| Compound | Space group | Method | Result |
|---|---|---|---|
| tetragonal AlPt2V | P4/mmm | r²SCAN | density of states at the Fermi level with spin-orbit coupling 0.31 per eV per atom; E_coh with spin-orbit coupling 5.47 eV atom⁻¹ |
| La8As3PS4 | R-3m | r2SCAN+rVV10 | reflectivity at 450 nm 28 %; reflectivity at 550 nm 25 %; reflectivity at 633 nm 16 %; reflectivity at 650 nm 14 % |
| monoclinic La3Pd4Zn2 | C2/m | r²SCAN | imaginary part of the interband dielectric function at 3 eV 9.9; imaginary part of the interband dielectric function at 5 eV 6.9 |
| trigonal CaGa2Pt2Y | P-3m1 | r²SCAN | ρ × λ (worst axis) 19.8 ×10⁻¹⁶ Ω m² |